{"formula": "CoGaZr", "sg": "P-62m, hexagonal", "case": "(10-10) slab, 13.9 Å thick film", "xc": "PBEsol", "WF [eV]": 4.12}
{"formula": "AlZnZr2", "sg": "I4/mmm, tetragonal", "case": "(100) slab, 4.3 Å thick film", "xc": "HSE06", "WF [eV]": 3.54}
{"formula": "YTaN2", "sg": "R-3m", "case": "(10-10) surface, 4.6 Å film", "xc": "HSE06", "WF [eV]": 3.41}
{"formula": "Ga2MoTi3", "sg": "P4/mmm, tetragonal", "case": "(110) slab, 11.3 Å thick film", "xc": "HSE06", "WF [eV]": 4.53}